Ni3Si (space group No. 221), Cd impurity, element-rich limits at μ_i = μ_i(pure element) or where a vacancy formation energy reaches zero, other compounds neglected / r2SCAN (remark: this method missed its lab check; this route is in doubt) / equilibrium activation energy of diffusion by Ni vacancies, from its most stable site (Ni-rich) 3.56 eV / equilibrium activation energy of diffusion by Ni vacancies, from its most stable site (Si-rich) 1.82 eV
elementary step SiH3N(C(CH3)(NCH3))(CH3)* → SiH2N(C(CH3)(NCH3))(CH3)* + H* on CoSi2(110) with mixed Co/Si termination / harmonic transition-state theory on optB88-vdW//rev-vdW-DF2 (remark: the same calculation in rev-vdW-DF2 missed its lab check on barriers; it probably has a faster way to split) / log10 of the forward rate constant in s⁻¹ (200 °C) 10.1 / log10 of the forward rate constant in s⁻¹ (300 °C) 10.6 / log10 of the forward rate constant in s⁻¹ (400 °C) 10.9 / log10 of the backward rate constant in s⁻¹ (300 °C, per site at unit coverages) -0.3 / log10 of the reaction probability per collision from the gas (300 °C) -0.5
gaseous [Al(NMe2)3]2, name: tris(dimethylamido)aluminium dimer / G0W0@ωB97X-D3(BJ)//ωB97X-D3(BJ) (remark: not checked against measurements) / binding energy of occupied level 2 (counted from the highest, with levels of like energy grouped) 7.9 eV / binding energy of occupied level 3 (counted from the highest, with levels of like energy grouped) 10.0 eV / binding energy of occupied level 4 (counted from the highest, with levels of like energy grouped) 11.1 eV / binding energy of occupied level 5 (counted from the highest, with levels of like energy grouped) 11.4 eV / binding energy of occupied level 6 (counted from the highest, with levels of like energy grouped) 11.7 eV / binding energy of occupied level 7 (counted from the highest, with levels of like energy grouped) 12.4 eV
amorphous InGaZnO4 with 6.9 OH per nm², band of the skeletal bend at SiH2 bonded to N and O (mixed with the skeletal bend at N bonded to two C and Si; N-Si stretch of SiH2 bonded to N and O; one mode per cell) at the reacting site before the step O-H* + O-SiH2(NEt2)* → (O)2SiH2* + HNEt2 (earlier: SiH2(NEt2)2 binds at O-H and loses NEt2 as HNEt2), 1.2 nm² cell / PBEsol (remark: such values missed their lab check in r2SCAN+rVV10; one small patch, and a learned potential made the glass) / harmonic wavenumber 397 cm-1
Mo(110) with no preadsorbed species, band of the bend of CH bonded to two C and two Mo (mixed with the C-C stretch of CH bonded to two C and two Mo; the 3rd highest in wavenumber of 7 such; 2 modes per cell) at the reacting site after the step RuCp2 → Ru(C5H5)* + C5H5*, 1.1 nm² per periodic cell / PBEsol (remark: not checked against measurements; the product may have lower forms) / infrared intensity (per cell, field normal to the surface) 0.1 km/mol
Ag (space group No. 225), diffusion of interstitial carbon / RPBE + harmonic transition-state theory on rescaled r2SCAN geometries and vibrations (remark: the same calculation in r2SCAN missed its lab check on diffusivities) / log10 of the diffusivity in m²/s (100 °C) -16.4 / log10 of the diffusivity in m²/s (400 °C) -11.4 / log10 of the diffusivity in m²/s (800 °C) -9.2 / activation energy of diffusion (Arrhenius slope at 400 °C) 0.82 eV / log10 of the diffusion prefactor D0 in m²/s (400 °C) -5.3
V_O complex with 2 N replacing 2 neighboring O, near the a-HfO2/a-In3GaZn2O8 interface, z = 0.5 Å into amorphous In3GaZn2O8, with z = 0 at interface 1 / HISS (remark: one site in one model; involves a charge at which two N have bonded as N2 or its anion; the defect moves or rebonds away from this site; the same calculation in HSE06 missed its lab check) / transition level above valence band of amorphous In3GaZn2O8 (+6/+5) 2.05 eV
GaSe-type Ga2SSe bilayer in AbbA BaaB stacking with the layers facing each other through their S planes, each layer S-Ga-Ga-Se from the interface outward, stacking notation starts at the bottom, capitals mark anions / rev-vdW-DF2 with spin-orbit coupling (remark: not checked against measurements) / valence band maximum relative to the vacuum above (at 0.14 of the way from Γ to K) -5.774 eV / share of the valence band maximum on layer 1 from the bottom 50 % / share of the valence band maximum on layer 2 from the bottom 50 % / conduction band minimum relative to the vacuum above (at Γ) -4.095 eV / share of the conduction band minimum on layer 1 from the bottom 50 % / share of the conduction band minimum on layer 2 from the bottom 50 %
amorphous In-Zn oxide (In:Zn = 5:1), H atom (neighbours In at 1.83 Å (which has 4 O), In at 2.20 Å (5 O); nearest O at 2.75 and 2.78 Å) at an O vacancy holding one H (charge +1; as H on metal; the missing O was bonded to 3 In; nearest metals In at 2.0 Å, In at 2.3 Å, In at 2.3 Å, Zn at 3.0 Å and In at 3.4 Å) / LAK on r2SCAN geometries (remark: such values missed their lab check, which had only other elements; a learned potential made the glass) / quadrupole coupling C_Q of ²H 0.047 MHz / field-gradient asymmetry η 0.46
otherwise H-covered AlN(0001) surface, reaction N2H4(g) + C2H5* → N2H3* + C2H6(g) (exchange with a surface group; the molecule's H atom bonds to the surface group's C atom, and the rest of the molecule stays on the surface) at a surface Al atom, H on three top atoms in four, a neighbouring Al bears H, 1.00 nm² cell / HSE06-D3(BJ)//r2SCAN+rVV10 (remark: not checked against measurements; the surface rearranged as it relaxed) / adsorption energy before reaction (negative if bound) -2.56 eV / reaction energy (from the separated reactants to the separated products) -2.36 eV / reaction energy (from the separated reactants to the adsorbed products, before desorption) -3.06 eV / desorption energy of the gaseous product 0.70 eV
alpha-Al2O3, lanthanum–vacancy defect pair (La_{Al}–V_{O}), net magnetization 1 μB (q = -1), 0 μB (q = -2) / r2SCAN (remark: the spin is unsure; one charge would lose its carrier to a band) / mass-weighted displacement ΔQ between the charge states (-1/-2) 1.61 amu^½ Å / largest displacement of an atom between the charge states (-1/-2) 0.13 Å
adsorbate-free θ-phase TaN(0001) with Ta as the top layer, ordered monolayer of the amine C12H27N (R-NH2 → RNH2*, R = dodecyl), molecules packed at 4.48 per nm², 1 to a cell / rev-vdW-DF2 (remark: this kind of calculation missed its lab check; such tilts were far too large) / tilt of the tails from the surface normal 38 degrees
a-Ga-Zn-O (cation ratio Ga:Zn = 2:1), Ga atom (bonded to 4 O; 3.87 Å from the defect) at an O vacancy (charge 0; the missing O was bonded to 3 Ga; nearest metals Ga at 1.4 Å, Ga at 1.5 Å, Ga at 2.8 Å, Ga at 3.4 Å and Ga at 3.6 Å) / r2SCAN (remark: such values missed their lab check; a learned potential made the glass; includes a lasting rearrangement of the glass) / quadrupole coupling C_Q of ⁷¹Ga 15.4 MHz / field-gradient asymmetry η 0.18
S diffusion along the coincidence interface of Ir(111) with Si-terminated 3C-SiC(111), matched at 4:3 surface cells, rotated by 30°, SiC strained by 1.9% and 1.9% / RPBE (remark: the same calculation in r2SCAN missed its lab check; an idealized interface) / segregation energy from its most stable site in bulk Ir (negative if bound) -1.08 eV
α-cristobalite SiO2(101) slab with 4.9 single Si–OH groups per square nanometer of surface, reaction O-Sn(NMe2)(OH)2* + H2O → O-Sn(OH)3* + HNMe2 (co-reactant's ligand exchange; following O-H* + Sn(NMe2)4 → O-Sn(NMe2)3* + HNMe2 and then O-Sn(NMe2)3* + H2O → O-Sn(NMe2)2(OH)* + HNMe2 and then O-Sn(NMe2)2(OH)* + H2O → O-Sn(NMe2)(OH)2* + HNMe2; the grafted Sn is bonded to one O of the surface), A_cell = 1.63 nm² / transition-state theory on HSE06-D3(BJ)//r2SCAN+rVV10 with a CCSD(T) cluster correction (remark: r2SCAN+rVV10 missed its lab check on barriers; the products lie above the transition state) / log10 of the rate of crossing the barrier in s⁻¹ (from the gas at 1 Torr, per free site, 200 °C) 5.0 / log10 of the rate of crossing the barrier in s⁻¹ (from the gas at 1 Torr, per free site, 300 °C) 4.5 / log10 of the rate of crossing the barrier in s⁻¹ (from the gas at 1 Torr, per free site, 400 °C) 4.2 / log10 of the rate constant of crossing the barrier in s⁻¹ (from the adsorbed state, 100 °C) 9.2 / log10 of the rate constant of crossing the barrier in s⁻¹ (from the adsorbed state, 200 °C) 9.9 / log10 of the rate constant of crossing the barrier in s⁻¹ (from the adsorbed state, 300 °C) 10.5
a shorted capacitor of polar (Pca21) Hf0.5Zr0.5O2 (001) between O-ended IrO2(100) electrodes, 8 cation planes thick, ordered alloy, rutile IrO2 strained to fit the film, abrupt single-domain model, polarization counted from cubic fluorite, with 1/2 O added and 1/2 H added for each outermost cation at its top interface, at the top electrode / LDA on r2SCAN+rVV10 geometries (remark: the same calculation in r2SCAN+rVV10 missed its lab check; sensitive to spin; includes any change in the interface's bonding) / change in the electron barrier on polarization switching (pointing away from the electrode minus toward it) 0.08 eV
amorphous In-Ga-Zn oxide (In:Ga:Zn = 1:3:2), O atom (bonded to 1 In and 2 Ga; 3.49 Å from the defect) at an O vacancy (charge +2; the missing O was bonded to 3 Ga; nearest metals Ga at 1.9 Å, Ga at 2.1 Å, Ga at 2.4 Å, Ga at 3.3 Å and Ga at 3.3 Å) / HSE06 on r2SCAN geometries (remark: such values missed their lab check; a learned potential made the glass; includes a lasting rearrangement of the glass) / quadrupole coupling C_Q of ¹⁷O 4.10 MHz
amorphous multicomponent oxide with In, Ga and Zn cations in a mole ratio of 3:2:1, Ga atom (bonded to 4 O; to 5 O without the defect; 2.76 Å from the defect) at an O vacancy holding two H (charge +2; as one H on metal and a hydroxyl; the missing O was bonded to 1 In, 1 Ga and 1 Zn; nearest metals Zn at 1.9 Å, Ga at 1.9 Å, In at 2.3 Å, Ga at 3.3 Å and In at 3.7 Å) / HSE06 on r2SCAN geometries (remark: such values missed their lab check; a learned potential made the glass; the sign means little, as η is near 1) / quadrupole coupling C_Q of ⁷¹Ga -13.8 MHz
C_O + H near the interface of amorphous HfO2 on amorphous InGaZn4O7, z = 0.2 Å into amorphous HfO2, with z = 0 at interface 1 / HSE06 (remark: one site in one model; the glass itself may hold the carrier; the passivant doesn't stay bonded at the defect; includes a wider rearrangement of the stack; an unsure charge correction; this method missed its lab check) / transition level above valence band of amorphous InGaZn4O7 (+7/+5) 2.11 eV
reaction step from RhCl(CO)2* and BH2* to Rh(CO)2* and BH2Cl* on the Rh(100) facet / RPBE//rev-vdW-DF2 (remark: this method puts whole depositions too far uphill) / reaction energy (each species adsorbed separately) 0.60 eV
amorphous In-Ga oxide (In:Ga = 1:1), In atom (neighbours O at 2.06, 2.09, 2.10, 2.20 and 2.26 Å; nearest metal Ga at 3.08 Å; 4.66 Å from the defect) at an O vacancy (charge +1; the missing O was bonded to 1 In and 2 Ga; nearest metals Ga at 1.6 Å, In at 2.1 Å, Ga at 2.8 Å, In at 3.4 Å and Ga at 3.5 Å) / HSE06 on r2SCAN geometries (remark: a learned potential made the glass) / net s spin on the atom (in its PAW sphere) 0.005 electrons / net p spin on the atom (in its PAW sphere) 0.002 electrons / net d spin on the atom (in its PAW sphere) 0.001 electrons
gas-phase reaction of Si(CH3)3(N(CH3)2) and GeH4 yielding SiH(CH3)3 and GeH3N(CH3)2 / PBE0-D3(BJ)//ωB97X-D3(BJ) (remark: not checked against measurements) / reaction enthalpy at 298 K 57.2 kJ/mol
the gas-phase dissociative ionization e⁻ + HfEt(NMe2) → HfEt + NMe2⁺ (rearranged) + 2 e⁻ / PBE0-D3(BJ)//ωB97X-D3(BJ) (remark: not checked against measurements; the spin-orbit correction may lower a closed shell slightly too much) / thermochemical threshold energy at 0 K 9.79 eV
HfO2 (space group Pca21), Sc on Hf's site, charge +1, spin 1, about C1 symmetry, nucleus: O with 1 Sc at 2.15 Å and 2 Hf at 2.23 to 2.25 Å, with the most spin, mean of 2 alike / r2SCAN on HSE06 geometries (remark: a lower, rearranged state exists; the electron may be partly the host's own) / quadrupole coupling eQVzz/h of ¹⁷O -11.7 MHz / net spin on the atom (in its Voronoi cell) 0.711 electrons